crystal & system & functional & remark & ΔE between final and initial polarization states, E$_{final}$ − E$_{initial}$, with dopants kept on their original sites [meV per formula unit] & c-axis spontaneous polarization, half the polarization change on switching [μC/cm2] \\
\hline
polar orthorhombic Hf$_{0.5}$Zr$_{0.5}$O$_{2}$ (space group 29) with cation-site Ca at 3.12% and compensating O vacancies on 1.56% of the O sublattice & (001) film at +1% biaxial strain, one quasi-random Zr16Hf15CaO63 cell, uniform polarization reversal through the tetragonal structure & r²SCAN & not checked against measurements; the tetragonal structure is no minimum here, so the path may pass by others & 14.5 & 43.7 \\